Calculated properties

When V2Pd3 in Cmcm is calculated with MACE-MPA-0 (machine-learned potential), the G_VRH is 43.24 GPa, the polycrystalline Young's modulus (Hill) is 118.1 GPa, the VRH Poisson's ratio is 0.366, the longitudinal sound velocity vl (polycrystalline) is 4.616 km/s, the transverse sound velocity vt of the polycrystalline aggregate is 2.123 km/s and the Debye temperature from elastic wave velocities is 291.5 K. When TlInBr3 in R3 is calculated with DD-r²SCANH, the calculated widest band gap in the vicinity of the Fermi level is 2.608 eV and the calculated energy gap between occupied and unoccupied states is 2.608 eV. We ran MACE-MPA-0 (machine-learned potential) on AlNb2W5 in Pm and found that its G_VRH is 91.60 GPa, its polycrystalline Young's modulus (Hill) is 247.2 GPa, its highest phonon frequency at q = 0 for the cell used in the calculation is 281.5 1/cm, its VRH Poisson's ratio is 0.349, its longitudinal sound velocity vl (polycrystalline) is 5.238 km/s and its transverse sound velocity vt of the polycrystalline aggregate is 2.521 km/s. We ran rev-vdW-DF2 on a neutral antimony vacancy (V_{Sb}) (site 2 of 4) in Sb8Te3 in C2/m (Sb-rich limit, 33-atom supercell) (remark: doubtful: it includes the strain energy of another functional's geometry) and found that its formation energy is 1.33 eV. We ran r²SCAN on a neutral gallium antisite on the lanthanum site (Ga_{La}) in La3MnGaSe7 in P63 (24 atoms per supercell) (remark: not the ground state) and found that its total magnetization of the cell is 8 Bohr magnetons and its largest atomic spin magnetic moment is 4.010 Bohr magnetons. We ran HSE on Ni6Pd2Sn3Sb in Pmm2 and found that its mean atomic volume is 16.0 Å3/atom. When the (010) surface of ordered Cd0.5Zn0.5Te in Pmc21 (t_film = 7.7 Å) is calculated with SOGGA, the surface energy σ is 0.26 J/m^2. We ran GGA-PBEsol on a neutral lithium vacancy (V_{Li}) (4-fold site) in ordered K0.4Li0.6I in C2/m (30-site supercell, all Δμ = 0 relative to the elemental phases) and found that its formation energy is 3.36 eV. We ran r²SCAN on lithium incorporated on the nickel sublattice (Li_{Ni}) in perovskite LaNiO3 in R-3c (1 out of 8) and found that its substitution energy E_sub is -2.40 eV. When the (11-20) surface of ordered Hf0.75Ti0.25As in P3m1 (t_film = 5.6 Å) is calculated with r²SCAN, the N(E) within ~0.2 eV of EF is 0.425 states/eV per atom. We ran r²SCAN on the (001) surface of CdAs2 in P21/c (t_film = 8.2 Å) (remark: doubtful: the cells may differ in a second way, such as a distortion that only some of them made, so their differences needn't come from the stated change) and found that its electron affinity χ is 3.99 eV. When BaBiCuS3 in Cmcm is calculated with HSE, the strong-absorption onset (α = 10 μm⁻¹) is 2.954 eV, the 589 nm reflectivity is 24.81 %, the index of refraction at 589 nm is 2.985, the extinction coefficient k at 589 nm is 0.000, the index of refraction at 193 nm is 1.940 and the extinction coefficient k at 193 nm is 2.348. When the (001) surface of TaRh2 in I41/amd (t_film = 6.0 Å) is calculated with EV93, the N(E) within ~0.2 eV of EF is 0.554 states/eV per atom. When La2Co2Pb3GeSi2 in C2 is calculated with MACE-MPA-0 (machine-learned potential), the G_VRH is 24.27 GPa, the polycrystalline Young's modulus (Hill) is 65.47 GPa, the highest phonon frequency at q = 0 for the cell used in the calculation is 352.6 1/cm, the mixing energy relative to LaCoGe2Si and LaCoPb2Si in the I4mm structure is 38.3 meV atom⁻¹, the VRH Poisson's ratio is 0.349 and the longitudinal sound velocity vl (polycrystalline) is 3.517 km/s. We ran r²SCAN on a neutral Si-on-Sn antisite in Ti4SnSiN2 in P-6m2 (32-atom cell) and found that its mean radial shift ⟨Δr⟩ of the defect's first neighbours (negative if inward) is -0.031 Å and its largest displacement magnitude among host-lattice atoms is 0.064 Å. We ran HSE on ordered Sn2HgSe0.5STe1.5 in Pm and found that its calculated electronic band gap is 0.74 eV. When the (001) surface of Y6Rh5Ga in Immm (t_film = 14.5 Å) is calculated with MACE-MPA-0 (machine-learned potential), the surface energy σ is 1.07 J/m^2. When MgPbSSe in P-6m2 is calculated with HSE, the mean atomic volume is 23.5 Å3/atom. We ran HSE on titanium incorporated on the iridium sublattice (Ti_{Ir}) in pyrite IrO2 (1 out of 16) (remark: doubtful: it includes the strain energy of another functional's geometry) and found that its substitution energy E_sub is -6.98 eV. When the (010) surface of InBNP in Cm (t_film = 7.5 Å) is calculated with r²SCAN+D3(BJ), the valence band maximum below the vacuum level is 4.78 eV. When Ti3CuAl2 in P2/m is calculated with PBEsol+DMFT, the largest long-lived d-shell local moment in the paramagnetic state is 0.355 Bohr magnetons, the largest instantaneous d-shell magnetic moment is 1.688 Bohr magnetons and the quasiparticle mass renormalization is 1.366. When La substituting for Ca in Ca2NbNi3As4 in C222 (1 in 6) is calculated with HSE, the N(E) within ~0.4 eV of EF is 0.362 states/eV per atom. We ran GGA-PBEsol on RuRh3 in I4/mmm and found that its elastic stiffness coefficient c13 is 215.1 GPa, its elastic stiffness coefficient c33 is 500.3 GPa, its elastic stiffness coefficient c44 is 231.9 GPa, its VRH Poisson's ratio is 0.245, its longitudinal sound velocity vl (polycrystalline) is 6.679 km/s and its transverse sound velocity vt of the polycrystalline aggregate is 3.881 km/s. When arsenic incorporated on the phosphorus sublattice (As_{P}) in CaIrNiP2 in I-4m2 (1 out of 10) is calculated with r²SCAN, the N(E) within ~0.4 eV of EF is 0.508 states/eV per atom.